Computed values

crystal; method; remark; ΔH_r(T = 298 K) [kJ mol⁻¹]
the gas-phase reaction Al(CH3CH2CH2CH2)(CH3)2 → Al(CH3) + CH3CH2CH2CH2CH3; ωB97M-V//PBE0-D3(BJ); not checked against measurements; 142.2
gas-phase reaction CH2C(NH2)NH2 → CH2C(NH)NH2 + H; r²SCAN+rVV10//PBE0-D3(BJ); -; 337.8